Simulation summary

AM05 run on InN finished: incompressibility = 133 GPa; vs experiment: bulk modulus = 139 GPa (wurtzite, X-ray)
PET-OMAD-S (machine-learned potential) run on C3Hf2NTi2 in R-3m finished: formation energy per atom = -1.23 eV/atom
r2SCAN+rVV10 run on O6SbSn2Ta in Pmm2 finished: electron effective mass = 0.64 m_e
r2SCAN run on ordered WS1.5Se0.5, two-dimensional crystal, -1% uniaxial strain in its plane, at right angles to a shortest lattice vector (remark: doubtful) finished: E_vac − E_CBM = 3.45 eV
r2SCAN run on B4NbZr in P6/mmm, on the lattice of TiNbB4 finished: average nearest-neighbor distance = 1.982 Å, mean Zr-site bond distance (CN = 12) = 2.443 Å
PBEsol run on Fe3Mn in P4/mmm finished: mass density = 8.593 g/cm3, average nearest-neighbor distance = 2.406 Å, a = 2.766 Å, lattice constant c = 5.618 Å, min. NN distance for Fe = 2.403 Å
SevenNet-0 (machine-learned potential) run on CaNi4PbSi2 in P-6m2 finished: stiffness matrix element C44 = 20.87 GPa, ν_VRH = 0.337, longitudinal wave speed c_L in a polycrystal = 4.113 km/s, transverse elastic wave velocity in the polycrystal = 2.040 km/s, Debye temperature derived from elastic moduli = 268.4 K
PET-OMat-S (machine-learned potential) run on BiBr3, two-dimensional crystal (remark: without LO-TO splitting) finished: highest optical phonon frequency at Γ = 175 cm^-1
r2SCAN run on MnPS3 in C2/m, +2% biaxial strain in the (001) plane finished: calculated VBM–CBM gap = 1.74 eV; vs experiment: unstrained MnPS3 (monoclinic, C2/m): optical gap = 3.0 eV
PBEsol run on 2H delafossite CuGaO2 finished: a = 2.974 Å, lattice constant c = 11.43 Å, mass density = 6.271 g/cm3, average nearest-neighbor distance = 1.882 Å; vs experiment: CuGaO2 (R-3m): density = 6.034 g/cm³ (X-ray)
PET-OMAD-S (machine-learned potential) run on hexagonal Cl3La, at 8 GPa finished: mean atomic volume = 22.4 Å^3/atom
WC run on Mo in Fm-3m (remark: doubtful: it includes the strain energy of another functional's geometry) finished: total energy with respect to the body-centered cubic phase = 432.8 meV/atom
LDA run on PbSe3Zn2 in Immm, on the lattice of HgZn2Se3 finished: near-Fermi-level density of states (DOS, window half-width ≈ 0.2 eV) = 0.148 states/eV per atom
PBEsol run on monoclinic HfO2 in P2_1/c, -0.5% biaxial strain in the (010) plane finished: longest O–neighbour distance in the first coordination sphere = 2.219 Å, (010) out-of-plane strain = 0.389 %
PBE run on Fe3Au3O8 in R32, -1% biaxial strain in the (0001) plane finished: mean atomic volume = 12.3 Å^3/atom
GFN1-xTB (tight binding) run on ordered W0.5Mo0.5SSe, two-dimensional crystal, +0.8% biaxial strain in its plane finished: energy relative to the unstrained structure = 1.412 meV/atom, mean in-plane 2D stress (positive = tensile) = 0.891 N/m